Simulation summary

Calculations on gallium-site lead (Pb(Ga)) in monoclinic Mn3Ga (P2_1/m, no. 11) (1/8 substitution) with DFT-r2SCAN (remark: doubtful: the cell isn't fully relaxed) yield a substitution energy of 1.26 eV.
Calculations on the (100) surface of CdSe (Pmmn) (4.3 Å film) with r2SCAN+SOC (remark: doubtful: it includes the strain energy of another functional's geometry) yield a surface energy of 0.28 J/m2.